Computed values

We ran PBEsol on the (11-20) F6 Rb2 Rh1 surface [P-3m1] (8.8 Å thick layer) and found that its near-Fermi-level density of states (DOS, window half-width ≈ 0.2 eV) is 0.824 states/eV per atom, its spin polarisation of the electronic states near the Fermi level is -96.10 % and its largest single-site spin moment (m_max) is 0.648 μB.
We ran HSE06 on the (010) Cl1 K2 N2 surface [C2/m] (6.3 Å thick layer) and found that its electron work function is 1.48 eV.
When substitutional Zn on the Ir site (ZnIr) in IrO2 (iridium(IV) oxide) [P42/mnm] (1 in every 8 substituted) is calculated with optB88-vdW, the near-Fermi-level density of states (DOS, window half-width ≈ 0.4 eV) is 0.475 states/eV per atom.
When a (100) film of MnCo4Ni4 (about 11 Å thick (on the ordered crystal's own axes), with Pd for the outermost Ni) is calculated with HSE06, the magnetic moment is 1.59 Bohr magnetons per atom.